{"compound": "hydroxylated rutile SnO2(110), with 4.7 terminal OH and 4.7 bridging OH per nm², after replacing 2.3 OH per nm² by Br", "system": "1.29 nm² cell", "method": "r2SCAN+rVV10", "remark": "sensitive to the slab's thickness", "mean Bader charge before modification of surface Sn bonded to 1 Br of the added atoms [e]": 2.60, "average Bader charge on surface Sn atoms with 1 added Br, after surface modification [e]": 2.49, "d_bb(Sn–O), mean over intact back bonds, before modification, surface Sn bonded to 1 added Br [angstrom]": 2.078, "⟨d(Sn–O)⟩ of the intact back bonds after modification for surface Sn bonded to 1 of the added Br atoms [angstrom]": 2.068}